Simulation summary

Formula	Space group	Case	Theory	Remark	Result	lab value
trigonal Ga3In2AlAs6	#157	-	PBE+D3	-	ΔH_mix relative to InGaAs2 (P3m1) and AlGaAs2 (P3m1) -5.208 meV/atom	-
trigonal Hg3Cd3SSe5	#156	neutral S_Hg center (site 2 of 3), 36-atom supercell, elemental reference states	DFT (r2SCAN)	-	ΔEf 2.23 eV	-
monoclinic Al2Ga(1 0 0)	#12	thickness t = 7.0 Å	DFT (PBE)	-	vacuum work function 3.78 eV	-
orthorhombic SnGe7	#38	neutral V_Ge center (site 5 of 5), 32-atom simulation cell	DFT (r2SCAN)	-	average outward relaxation of the first-neighbor shell around the defect -0.042 angstrom; maximum displacement of a host atom from its unrelaxed position 0.253 angstrom	-
orthorhombic W3Ge2Si4(0 1 0)	#42	thickness t = 6.9 Å	DFT (LDA)	-	vacuum work function 4.58 eV	-
rhombohedral HfSiC2(11-20)	#160	thickness t = 9.8 Å	DFT (PBE)	-	VBM depth below vacuum 3.71 eV	-
w-BN	P63mc	neutral B vacancy, under +1.5% of biaxial strain in the (0001) plane, 36-atom cell	hybrid DFT (HSE06)	doubtful: the moment doesn't fit the electron count, so bands are partly filled on this k-mesh	computed largest eigenvalue gap in the neighborhood of the Fermi level 4.836 eV; computed energy gap between occupied and unoccupied states 0.000 eV; total magnetization of the cell 1.5 μB; maximum local spin moment 0.518 μB	undoped BN (hexagonal, P63/mmc): band gap = 6.0 eV (direct)
SnGe2N4	P21/m	-	PET-OMat-S+D3(BJ) (machine-learned potential)	-	formation enthalpy -0.05 eV atom⁻¹	-